Computed values

amorphous Bi46W40Te14 oxide by r²SCAN+rVV10 (remark: a learned potential made the glass; this method failed its lab check; its conductivities tend to be low) -> diffuson thermal conductivity (Allen-Feldman) at 300 K 0.423 W/m·K, thermal diffusivity D at T = 300 K 0.219 mm²/s
a-Si₀.₆₃Y₀.₂₅Al₀.₁₂O₁.₈₁₅ by r²SCAN+rVV10 (remark: a learned potential made the glass; this method failed its lab check; its conductivities tend to be low) -> diffuson thermal conductivity (Allen-Feldman) at 300 K 0.775 W/m·K, thermal diffusivity D at T = 300 K 0.402 mm²/s